DFT results

r2SCAN + spin-orbit coupling predicts that MgCd4O5 in I-4 has a spin-splitting energy ΔE (VB) of 0.00 meV and a conduction-band spin splitting of 0.00 meV. r²SCAN gives monoclinic Co₂Ni₃Pt₄ in No. 12 a cobalt 3d occupation number per atom of 7.6, a centroid of the occupied Co 3d PDOS (E_F = 0) of -2.94 eV, a nickel 3d occupation number per atom of 8.7, a centroid of the occupied Ni 3d PDOS (E_F = 0) of -2.17 eV, a platinum 5d occupation number per atom of 9.0 and a centroid of the occupied Pt 5d PDOS (E_F = 0) of -3.77 eV. r2SCAN + spin-orbit coupling gives monoclinic NaGeSe₂ in No. 10 a spin-splitting energy ΔE (VB) of 0.00 meV, a linear spin-splitting coefficient for holes of 0.00 eV Å, a conduction-band spin splitting of 0.00 meV and a spin-splitting parameter α of the conduction band of 0.00 eV Å. r²SCAN predicts that tetragonal RhGaAl₄ in No. 141 has an electronic DOS at the Fermi energy of 0.30 per eV per atom. r²SCAN predicts that hexagonal Ta₆Ga₅ in No. 194 has a K_0 of 176 GPa. r2SCAN+rVV10 predicts that triclinic C₄H₁₇N₈O₄PS₂ in No. 2 has a formation energy of -0.5 eV/atom. r²SCAN predicts that Nb5Ir4Pt in P4/mmm has an unscreened Drude plasma energy of 6.81 eV, a smallest eigenvalue of the unscreened plasma frequency tensor of 5.71 eV, an energy of the lowest plasmon mode of 13.42 eV, an α_s (opaque sample) of 36 %, a light transmittance τ_v of a 10 nm layer of 14 % and a width of the hyperbolic frequency range of 0.00 eV. r²SCAN gives tetragonal AgPdAuF₆ in No. 102 a calculated minimum direct band gap with spin-orbit coupling of 0.52 eV.